{"formula": "Sn2SSe", "case": "sheet", "xc": "PBEsol", "IP [eV]": 4.32}
{"formula": "β-PbO2", "sg": "P42/mnm, #136", "case": "[001]–[110] shear strain: +1.5%", "xc": "PBEsol", "strain energy [meV/atom]": 0.440, "shearing stress [GPa]": 0.654}